{"compound": "(100) Nb₄Fe₂N surface", "space_group": "Fd3̄m", "method": "r2SCAN meta-GGA", "work function [eV]": 3.44}
{"compound": "(111) TaNiB surface", "space_group": "Cmcm", "system": "NM calculation", "method": "r2SCAN+rVV10", "work function [eV]": 4.71}
{"compound": "(010) Rh₆CuIn₅ surface", "space_group": "Cmmm", "method": "r2SCAN meta-GGA", "work function [eV]": 4.61}
{"compound": "(101̄1) Ta₄Cu₃ surface", "space_group": "P6/mmm", "method": "r2SCAN meta-GGA", "work function [eV]": 4.04}
{"compound": "(101̄3) BaPtZn surface", "space_group": "P6₃/mmc", "method": "r2SCAN meta-GGA", "work function [eV]": 2.53}
{"compound": "(210) TaNiSi surface", "space_group": "Pnma", "system": "NM calculation", "method": "r2SCAN+rVV10", "work function [eV]": 4.70}
{"compound": "(130) thorium digermanide surface", "space_group": "Cmmm", "method": "r2SCAN meta-GGA", "work function [eV]": 3.86}
{"compound": "(201) nickel digermanide surface", "space_group": "Cmce", "system": "NM calculation", "method": "RPBE", "work function [eV]": 4.39}
{"compound": "Sr3Ag2", "space_group": "R-3", "system": "(0001) surface", "method": "r2SCAN meta-GGA", "work function [eV]": 2.62}
{"compound": "(101̄0) NiAs-type scandium monotelluride surface", "method": "r2SCAN+rVV10", "work function [eV]": 3.77}
{"compound": "(113) Sc₃ZnGa₂ surface", "space_group": "Cmcm", "method": "r2SCAN meta-GGA", "work function [eV]": 3.83}
{"compound": "(101) Rh₉Te₁₆ surface", "space_group": "P2/m", "method": "r2SCAN+rVV10", "work function [eV]": 5.02}
{"compound": "(110) CaIn surface", "space_group": "Pm3̄m", "method": "r2SCAN meta-GGA", "work function [eV]": 3.17}
{"compound": "(101) Hf₂In surface", "space_group": "I4/mcm", "method": "r2SCAN meta-GGA", "work function [eV]": 4.00}
{"compound": "(101̄4) ThNbC₂ surface", "space_group": "R3̄m", "method": "r2SCAN meta-GGA", "work function [eV]": 2.68}
{"compound": "(113) Y₂IrGa₈ surface", "space_group": "P4/mmm", "method": "r2SCAN meta-GGA", "work function [eV]": 4.21}
{"compound": "(331) Sc₂PdGe surface", "space_group": "Fm3̄m", "method": "r2SCAN meta-GGA", "work function [eV]": 3.53}
{"compound": "(001) ZrTiSb surface", "space_group": "I4/mmm", "method": "r2SCAN meta-GGA", "work function [eV]": 3.20}
{"compound": "B2 NiSi", "space_group": "Pm-3m", "system": "(100) surface, no spin", "method": "r2SCAN meta-GGA", "work function [eV]": 4.98, "experiment": "NiSi (Pnma): work function = 4.82 eV"}
{"compound": "(100) Ni₂CuIn surface", "space_group": "I4/mmm", "system": "NM calculation", "method": "r2SCAN meta-GGA", "work function [eV]": 4.49}
{"compound": "(001) Fe₂Zn₃ surface", "space_group": "I4/mmm", "method": "r2SCAN meta-GGA", "work function [eV]": 4.35}
{"compound": "(110) LaIr₂Al₉ surface", "space_group": "I4₁/amd", "method": "r2SCAN meta-GGA", "work function [eV]": 3.89}
{"compound": "(001) FePb₂ surface", "space_group": "I4/mcm", "method": "r2SCAN meta-GGA", "work function [eV]": 3.87}
{"compound": "HfRu3Ga2", "space_group": "P-3m1", "system": "(0001) surface", "method": "r2SCAN meta-GGA", "work function [eV]": 4.83}
{"compound": "(110) HfPd₂ surface", "space_group": "I4/mmm", "method": "r2SCAN meta-GGA", "work function [eV]": 4.18}
{"compound": "(001) V₂FeGe surface", "space_group": "P4₂/mmc", "method": "r2SCAN meta-GGA", "work function [eV]": 4.23}
{"compound": "(0001) Hf₃Al₄C₆ surface", "space_group": "R3̄m", "method": "r2SCAN meta-GGA", "work function [eV]": 4.15}
{"compound": "(331) Dy₂Rh₆B surface", "space_group": "Fm3̄m", "method": "r2SCAN meta-GGA", "work function [eV]": 3.98}
{"compound": "(012) Sc₂NiGe surface", "space_group": "P2₁/m", "system": "NM calculation", "method": "r2SCAN meta-GGA", "work function [eV]": 3.91}
{"compound": "(101) ZrNb₂ surface", "space_group": "I4/mmm", "method": "r2SCAN meta-GGA", "work function [eV]": 3.62}
{"compound": "(114) HfRhCu₂ surface", "space_group": "I4/mmm", "method": "r2SCAN+rVV10", "work function [eV]": 4.32}
{"compound": "(101̄0) C14 FeBe₂ surface", "method": "r2SCAN meta-GGA", "work function [eV]": 4.96}